Crystal & Symmetry & Case & Theory & Remark & Result \\
\hline
LiBa5Nb4O15 & R-3m, No. 166 & neutral O vacancy (V_{O}) (site 3 of 3), 25-atom cell & HSE06 & - & average DOS within approximately ±0.4 eV of the Fermi level 0.147 states/eV per atom \\
Zr2MoWSi2 & C2/m, No. 12 & - & PET-MAD-S 1.6 (machine-learned potential) & - & mean atomic volume 17 A^3/atom \\
Ti2TaNbAl12 & P4/mmm, No. 123 & Hg-for-Al substitution (Hg_{Al}) (next to 8 Al and 4 Nb), 4.17% Hg & HSE06 & - & average DOS within approximately ±0.4 eV of the Fermi level 0.263 states/eV per atom \\
Cs2In2As2O (010) surface & C2/m, No. 12 & 10.8 Å film & rVV10 & - & IP 3.9 eV \\
MnRuNiAl & F-43m, No. 216 & - & TASK & - & average DOS within approximately ±0.4 eV of the Fermi level 0.537 states/eV per atom; degree of spin polarisation around E_F 54.91 %; largest atomic spin magnetic moment 3.829 Bohr magnetons \\
Ir3Pt & I4/mmm, No. 139 & Cu-for-Pt substitution (Cu_{Pt}), 1 in 8 & optB88-vdW & - & average DOS within approximately ±0.4 eV of the Fermi level 1.092 states/eV per atom \\
Cs2RbAsF6 (110) surface & Fm-3m, No. 225 & 10.0 Å film & optB88-vdW & doubtful: it includes the strain energy of another functional's geometry & specific surface energy 0.4 J/m^2 \\
ZrTi4Ir & C2/m, No. 12 & Hf-for-Ti substitution (Hf_{Ti}) (13-fold site), 1 in 24 & r2SCAN+SOC & doubtful: it includes the strain energy of another functional's geometry & substitution energy E_sub 0.3 eV \\
W2RuNi & I4/mmm & (100) surface, 3.8 Å film & r2SCAN+rVV10 & - & work function Φ 4.4 eV \\
beta-MoGe2 & I4/mmm & Au substituting for Mo, 1 in 16 & PET-OMat-S (machine-learned potential) & - & substitution energy E_sub 2.4 eV \\
Hf3CN2 & P-1, No. 2 & neutral antisite N on the C sublattice (N_{C}), 24-atom cell, from the pure elements & PBEsol & - & formation enthalpy -1.7 eV \\
Tl2InBiBr6 & R3 & neutral O interstitial, 30-atom cell, from the pure elements & r2SCAN & doubtful: it includes the strain energy of another functional's geometry & formation enthalpy -1.7 eV \\